Calculations on the paraelectric hexagonal yttrium manganite (11-20) surface (P6$_3$/mmc) (YMnO$_3$-terminated, with YMnO$_3$ beneath) with r2SCAN+U yield a calculated band gap at the surface of 1.13 eV. With r2SCAN+rVV10, we obtain for the GeVTe$_6$ (100) surface (C2/m) (terminated by 2 Te, with 2 Te and Te beneath) a calculated band gap at the surface of 0.22 eV. With r2SCAN+U, we obtain for the (10-1) surface of La2TiVO6 (P21/c) (ending in O over O and O) a calculated band gap at the surface of 1.03 eV. With r2SCAN, we obtain for the (110) face of tetragonal ScSnTaO6 (#102) (terminated by 3 O over Sc2Sn2Ta2O6) a calculated band gap at the surface of 2.48 eV. With r2SCAN, we obtain for the Ca$_3$La$_2$Si$_4$ (100) surface (P2$_1$/c) (Si-terminated, with La beneath) a calculated band gap at the surface of 0.00 eV. With r2SCAN+rVV10, we obtain for the (010) surface of Ba2LaInTe5 (Cmc21) (ending in LaTe over Te) a calculated band gap at the surface of 0.77 eV. With r2SCAN, we obtain for the SrRh$_2$F$_{11}$ (112) surface (I4/mcm) (F-terminated, with 2 F, 2 F and Rh beneath) a calculated band gap at the surface of 0.00 eV. Calculations on the K$_2$AgBi (100) surface (Cmcm) (K-terminated, with AgBi beneath) with r2SCAN+rVV10 yield a calculated band gap at the surface of 1.02 eV. With r2SCAN+rVV10, we obtain for the BaLaCuSe$_3$ (101) surface (Pnma) (Cu-terminated, with half a layer of Se and Se beneath) a calculated band gap at the surface of 0.85 eV. With r2SCAN, we obtain for the Lu$_2$ZnO$_4$ (311) surface (C2/m) (terminated by 2 Lu, with ZnO$_4$ beneath) a calculated band gap at the surface of 3.07 eV. With r2SCAN+rVV10, we obtain for the C$_6$H$_{12}$Ga$_4$O$_{18}$P$_6$ (10-1) surface (P-1) (terminated by half a layer of O, with half a layer of H, half a layer of H, half a layer of O and CO beneath) a calculated band gap at the surface of 3.61 eV. Calculations on the (0001) surface of Mg2ScCr3S8 (R-3m) (ending in half a plane of Sc over Mg) with r2SCAN yield a calculated band gap at the surface of 0.84 eV. Calculations on the Ba$_2$SrTeO$_6$ (001) surface (C2/m) (terminated by half a layer of Sr, with O beneath) with r2SCAN yield a calculated band gap at the surface of 2.53 eV. With r2SCAN, we obtain for the (01-11) surface of GeSiO4 (P3121) (ending in half a plane of GeO2 over GeO2 and Si) a calculated band gap at the surface of 3.72 eV. Calculations on the germanium difluoride (001) surface (P2$_1$2$_1$2$_1$) (F-terminated, with Ge beneath) with r2SCAN+rVV10 yield a calculated band gap at the surface of 4.43 eV. Calculations on the (110) surface of Fe(BF4)2 (C2/m) (ending in F over F and B) with r2SCAN+U+rVV10 yield a calculated band gap at the surface of 3.56 eV.